Formula & Symmetry & Functional & Magnetic moment [Bohr magnetons per atom] \\
\hline
CsGe2I6In & R3 & r2SCAN+rVV10 & 0.0 \\